Compound, Case, Method, Remark, Activation barrier (from the adsorbed state) [eV], Transition-state energy (relative to the separated reactants) [eV]
amorphous HfO2 with 6.7 OH per nm², "reaction O-H* + Si3H8 → O-SiH2(SiH3)* + SiH4, 1.19 nm² cell", HSE06-D3(BJ)//r2SCAN+rVV10, r2SCAN+rVV10 missed its lab check on barriers; one patch of a glass that a learned potential made, 1.07, 0.04